Simulation summary

Compound, Symmetry, System, experiment, Functional, Result
manganese diboride, #59, -, "MnB2 (hexagonal, P6/mmm): density 5.34 g/cm³ (theoretical density from lattice)", r²SCAN, calculated density 5.449 g/cm³; ⟨d_NN⟩ 1.880 Å; lattice constant a 2.828 Å; b lattice parameter 4.319 Å; lattice constant c 3.820 Å; mean distance between the manganese site and the 8 closest atoms 2.102 Å
TiIr, Pm-3m, at 4 GPa, -, r²SCAN+rVV10, reflectance (589 nm) 41.89 %; RI at 589 nm 3.588; k at 589 nm 1.910; RI at 193 nm 1.017; k at 193 nm 2.657
SnHgK2Se4, #121, -, -, DD-r²SCANH, calculated direct band gap 2.811 eV
GeSi3C3Sn, #156, -3% [0001] uniaxial strain, -, r²SCAN+rVV10, calculated bandgap energy 0.00 eV